Calculated properties

Formula	Symmetry	System	Method	Result
cadmium diiodide	-	free-standing 2D crystal	PBE+D2	theoretical min. direct gap 2.722 eV
orthorhombic S₄SnW	Cmmm	on the lattice of VSnS4	rSCAN	average DOS within approximately ±0.2 eV of the Fermi level 0.542 states/eV per atom
tetragonal Br₅CoCs₃	I4/mcm	spins ferromagnetic	rSCAN	largest local magnetic moment (spin contribution) 2.499 μB
ZrAl2	P6/mmm	-	DFT-LDA	atomic volume 17.2 Å³ per atom
monoclinic C₅Ge₃PbSi₇	Pm	-	DFT (PBEsol)	atomic volume 14.4 Å³ per atom
rhombohedral Cd₂IP	R3m	-	PBE+D3	formation energy -0.32 eV atom⁻¹
monoclinic AgIn₂NaS₄	C2/m	at 2 GPa	DFT (PBEsol)	maximum distance from Na to its first-shell neighbors 2.811 Å; dilatation ΔV/V -2.982 %
rock-salt magnesium monosulfide	Fm3̄m	-	DFT (PBEsol)	theoretical min. direct gap 3.691 eV
Zr6CN3	R3	+2.25% uniaxial strain along [0001]	r2SCAN meta-GGA	average lateral strain -0.521 %
rhombohedral CdMgO₆Sn₂	R3	+0.75% biaxial strain in the (11-20) plane	SevenNet-l3i5+D3(BJ) (machine-learned potential)	atomic volume 12.4 Å³ per atom
rhombohedral ordered InCl₀.₅Br₀.₅	R3̄m	-	DFT (PBEsol)	theoretical density 4.416 g/cm3; avg. NN distance r_NN 3.164 Å; unit-cell edge length a 4.529 Å; unit-cell edge length c 21.91 Å; In-site bond length averaged over the 6 nearest neighbours 3.190 Å
orthorhombic CGe₂Se₆	C222	-	DFT (PBEsol)	theoretical band gap 0.00 eV